SiO2(0001) (α-quartz, 9.7 geminal SiOH/nm²), etch step (*O)SiF3 + HCl(g) + H2O(g) → *OH + H2O(g) + SiClF3(g) (HCl breaking the last Si-O back bond, with H2O as the proton's relay; once the site has reacted with 1 HF), lateral cell size: 1.44 nm² by r2SCAN+rVV10 (remark: not checked against measurements; a better way to the gas may need less) => total desorption energy of the two gaseous products 1.42 eV
hydroxylated monoclinic HfO2(-111), OH_t = 2.3 nm⁻² and OH_br = 2.3 nm⁻² (t = terminal, br = bridging), etch step *Hf + *OH + HF(g) + H2O(g) → *Hf-F + H2O(g) + H2O(g) (HF turning OH into H2O, with H2O as the proton's relay), in-plane supercell area: 1.31 nm2 by RPBE//r2SCAN+rVV10 (remark: not checked against measurements; a better way to the gas may need less) => total desorption energy of both gaseous products 1.08 eV
chlorinated (0001) surface of α-Al2O3 bearing 5.1 terminal chlorine atoms and 5.1 bridging OH groups per square nanometer, etch step *AlCl + *OH + HF(g) + HF(g) → *AlCl-F + HF(g) + H2O(g) (HF turning OH into H2O, with a second HF as the proton's relay), lateral cell size: 1.37 nm² by HSE06-D3(BJ)//r2SCAN+rVV10 (remark: not checked against measurements; includes a rearrangement after desorption; the product is barely a minimum) => total desorption energy of the two gaseous products -0.63 eV
GaAs(110), with one OH on each top Ga and one H on each top As, etch step *Ga + *OH + HF(g) + H2O(g) → *Ga-F + H2O(g) + H2O(g) (HF turning OH into H2O, with H2O as the proton's relay), 1.35 nm² cell by ωB97M-V//r2SCAN+rVV10 (remark: not checked against measurements; a better way to the gas may need less; the surface is metastable, as it has a lower form) => total desorption energy of both gaseous products 1.41 eV